Calculations on NiSiP2 in P3m1, no. 156 with PBEsol+DMFT yield a largest long-lived d-shell local moment in the paramagnetic state of 0.069 μ_B and a largest instantaneous d-shell magnetic moment of 1.012 μ_B.
Calculations on Si substituting for Ni in SrLaNiO4 in I4mm (1 in 5) with PBEsol+DMFT yield a largest long-lived d-shell local moment in the paramagnetic state of 1.042 μ_B and a largest instantaneous d-shell magnetic moment of 1.488 μ_B.
Calculations on a lutetium-on-bismuth substitution (LuBi) in α-bismuth ferrite (1 in 8) with PBEsol+DMFT yield a largest long-lived d-shell local moment in the paramagnetic state of 4.687 μ_B and a largest instantaneous d-shell magnetic moment of 4.716 μ_B.
With PBEsol+DMFT, we obtain for iron digermanide in P42/mnm, no. 136 a largest long-lived d-shell local moment in the paramagnetic state of 0.081 μ_B, a largest instantaneous d-shell magnetic moment of 1.638 μ_B and a ratio of the quasiparticle effective mass to the band mass of 1.257.
With PBEsol+DMFT, we obtain for Hf4CrN4 in I4/m, no. 87 a largest long-lived d-shell local moment in the paramagnetic state of 0.926 μ_B, a largest instantaneous d-shell magnetic moment of 2.191 μ_B and a ratio of the quasiparticle effective mass to the band mass of 1.837.
With PBEsol+DMFT, we obtain for a (010)-oriented TaV2N surface in C2/m, no. 12 (4.4 Å film) a largest long-lived d-shell local moment in the paramagnetic state of 0.310 μ_B, a largest instantaneous d-shell magnetic moment of 1.867 μ_B and a ratio of the quasiparticle effective mass to the band mass of 1.296.
With PBEsol+DMFT, we obtain for TiFe2Rh in F-43m, no. 216 a largest long-lived d-shell local moment in the paramagnetic state of 2.573 μ_B and a largest instantaneous d-shell magnetic moment of 2.788 μ_B.
Calculations on V substituting for Zr in AlB2-type ZrB2 in P6/mmm (1 in 8) with PBEsol+DMFT yield a largest long-lived d-shell local moment in the paramagnetic state of 0.395 μ_B and a largest instantaneous d-shell magnetic moment of 1.835 μ_B.
With PBEsol+DMFT, we obtain for niobium diboride in P63/mmc, no. 194 a largest long-lived d-shell local moment in the paramagnetic state of 0.000 μ_B, a largest instantaneous d-shell magnetic moment of 1.678 μ_B and a ratio of the quasiparticle effective mass to the band mass of 1.061.
Calculations on a (10-10)-oriented V4Au2CN surface in P-3m1, no. 164 (5.0 Å film) with PBEsol+DMFT yield a largest long-lived d-shell local moment in the paramagnetic state of 1.585 μ_B, a largest instantaneous d-shell magnetic moment of 2.372 μ_B and a ratio of the quasiparticle effective mass to the band mass of 2.003.
Calculations on the (110) surface of Ni3Fe in P4/mmm (5.2 Å film) with PBEsol+DMFT yield a largest long-lived d-shell local moment in the paramagnetic state of 2.736 μ_B and a largest instantaneous d-shell magnetic moment of 2.885 μ_B.
Calculations on a neutral iron antisite on the gallium site (FeGa) in FeCoNiGa in I-4m2, no. 119 (32-atom cell) with PBEsol+DMFT yield a largest long-lived d-shell local moment in the paramagnetic state of 2.343 μ_B and a largest instantaneous d-shell magnetic moment of 2.610 μ_B.
With PBEsol+DMFT, we obtain for an aluminum-on-indium substitution (AlIn) in Ti4InSnC2 in P-6m2, no. 187 (1 in 4) a largest long-lived d-shell local moment in the paramagnetic state of 0.086 μ_B and a largest instantaneous d-shell magnetic moment of 1.580 μ_B.
With PBEsol+DMFT, we obtain for a (0001)-oriented Ni3In surface in P63/mmc, no. 194 (6.2 Å film) a largest long-lived d-shell local moment in the paramagnetic state of 0.307 μ_B, a largest instantaneous d-shell magnetic moment of 1.009 μ_B and a ratio of the quasiparticle effective mass to the band mass of 2.228.
Calculations on a tantalum-on-vanadium substitution (Ta_V) in VMo2CrN4 in P3m1, no. 156 (1 in 4) with PBEsol+DMFT yield a largest long-lived d-shell local moment in the paramagnetic state of 0.758 μ_B and a largest instantaneous d-shell magnetic moment of 2.023 μ_B.
Calculations on a gallium-on-molybdenum substitution (GaMo) in AlB2-type molybdenum diboride (1 in 8) with PBEsol+DMFT yield a largest long-lived d-shell local moment in the paramagnetic state of 0.146 μ_B and a largest instantaneous d-shell magnetic moment of 1.748 μ_B.